Computed values

[r2SCAN+rVV10] NaLi3TiTeSe3 (space group Pnma), no spin: theoretical VBM–CBM gap = 2.05 eV
[r2SCANh] TiSi₁₅C₁₆ (space group P3m1, trigonal): ρ_calc = 3.28 g/cm3, decomposition energy (negative if stable) = 79 meV per atom
[r2SCAN+rVV10] BaSr₃Mg₈N₈ (space group P2/m, monoclinic): ρ_calc = 4.03 g/cm3, decomposition energy (negative if stable) = 24 meV per atom, cohesive energy = 3.94 eV per atom
[r²SCAN] CsNb₁₆V₉Cr₁₂Si₆Bi₂ (space group P6̄m2, hexagonal): atomic volume = 16.2 Å³ per atom